ordered Hf0.5Zr0.5O2 in Pc, #7, Sc-on-Hf substitution adjacent to a W-on-Hf substitution, polar orthorhombic phase, Hf and Zr in alternate (001) planes, charge 0, spin 1/2, about C1 symmetry, nucleus: Sc with 7 O at 2.06 to 2.49 Å, part of the defect, 3.57 Å from the atom with the most spin; DD-PBE0 on HSE06 geometries (remark: transition-metal guests' couplings missed their lab check); isotropic component of the ⁴⁵Sc hyperfine interaction: -0.39 MHz; b(⁴⁵Sc) (where A∥ = a + 2b): 0.37 MHz
wurtzite GaN in P6_3mc, #186, Li-on-Ga substitution adjacent to a Sc-on-Ga substitution, charge 0, spin 1, about Cs symmetry, nucleus: Sc with 4 N at 2.02 to 2.11 Å, part of the defect, 4.61 Å from the atom with the most spin; DD-PBE0 on HSE06 geometries (remark: transition-metal guests' couplings missed their lab check); isotropic component of the ⁴⁵Sc hyperfine interaction: 1.91 MHz; b(⁴⁵Sc) (where A∥ = a + 2b): 1.63 MHz
monoclinic HfO2, Nb-on-Hf substitution adjacent to a Sc-on-Hf substitution, charge +1, spin 1/2, about C1 symmetry, nucleus: Sc with 7 O at 2.12 to 2.28 Å, part of the defect, 2.19 Å from the atom with the most spin; DD-PBE0 on HSE06 geometries (remark: transition-metal guests' couplings missed their lab check); isotropic component of the ⁴⁵Sc hyperfine interaction: -11.7 MHz; b(⁴⁵Sc) (where A∥ = a + 2b): 0.46 MHz